Q: What does DFT (PBEsol) give for Pb2SeS (P4/mmm)?
A: The mean atomic volume is 27.1 Å3/atom.